Calculations on the (010) facet of orthorhombic Ta3W2Mo (Cmmm, No. 65) (thickness t = 20.3 Å) with HSE06 yield a computed band gap of 0.00 eV.
With HSE06, we obtain for the (100) facet of monoclinic In2Ga2S5Se (C2, No. 5) (thickness t = 9.3 Å) (remark: doubtful: the cells may differ in a second way, such as a distortion that only some of them made, so their differences needn't come from the stated change) a computed band gap of 2.63 eV.
With HSE06, we obtain for the (100) facet of tetragonal RbNaO (P4/nmm, No. 129) (thickness t = 6.1 Å) a computed band gap of 1.78 eV.
Calculations on PbCO2Cl (C2/m) with PBEsol yield a computed band gap of 2.76 eV.